First-principles data

| compound | symmetry | method | volume per atom [Å^3/atom] |
|---|---|---|---|
| NbTaP2 | Pc, no. 7 | PET-OMat-S+D3(BJ) (machine-learned potential) | 15.5 |